Calculated properties

With r2SCAN, we obtain for YMgAl4 (F-43m, no. 216) (cell parameters taken from CaMgAl4) a B_0 of 70 GPa.

With PET-MAD-S 1.6 (machine-learned potential), we obtain for Nb5Ir (C2/m, no. 12) a B_0 of 147 GPa.

With PET-OMat-S (machine-learned potential), we obtain for CoRh6Au (P4/mmm) (remark: not the ground state) a B_0 of 202 GPa.

With r2SCAN, we obtain for Sc2Pt2Al (Immm, no. 71) (cell parameters taken from Sc2Co2Al) a B_0 of 253 GPa.

Calculations on Pd3Pt2Ni3 (R3m, no. 160) with EAM (force field) yield a B_0 of 191 GPa.

Calculations on Lu4GeAsSe2 (P2/m) with PET-OMat-S (machine-learned potential) yield a B_0 of 76 GPa.

Calculations on CuAg5 (Cmmm, no. 65) with PET-OMat-S (machine-learned potential) yield a B_0 of 92 GPa.

Calculations on SbGaF6 (R-3, no. 148) with SevenNet-l3i5 (machine-learned potential) yield a B_0 of 17 GPa.

With PBEsol, we obtain for Ti2Al3 (I4/mmm, no. 139) a B_0 of 111 GPa.

With MACE-MPA-0 (machine-learned potential), we obtain for PtCo2Ni2Si10 (R3m) a B_0 of 172 GPa.

With MACE-MPA-0 (machine-learned potential), we obtain for AgCdSbS4 (C2) (C2 order) (remark: doubtful: it relaxed to a cell whose proportions differ from the given one's by over 8%) a B_0 of 14 GPa.

With PET-OMAD-S (machine-learned potential), we obtain for Cd4Mg2SeTe5 (Cm, no. 8) a B_0 of 39 GPa.